{"formula": "an O vacancy with added H near the interface of amorphous HfO2 on amorphous InGa3Zn2O8", "case": "0.7 Å into the amorphous InGa3Zn2O8 from interface 1", "xc": "HISS", "remark": "one site in one model; shallow levels aren't counted; the passivant doesn't stay bonded at the defect; its depth differs with its charge", "stable charge state q at EF = EV (amorphous InGa3Zn2O8) [e]": 3, "stable charge state at the CBM of amorphous InGa3Zn2O8 [e]": 1}
{"formula": "N-decorated O vacancy near the interface of amorphous Al2O3 on amorphous InGa3Zn2O8", "case": "0.7 Å into the a-Al2O3 from interface 1", "xc": "DFT-HSE06", "remark": "one site in one model; shallow levels aren't counted; includes a wider rearrangement of the stack; a charge that is stable in HSE06 wasn't tried in r2SCAN; its depth differs with its charge", "stable charge state q at EF = EV (amorphous InGa3Zn2O8) [e]": 3, "stable charge state at the CBM of amorphous InGa3Zn2O8 [e]": -1}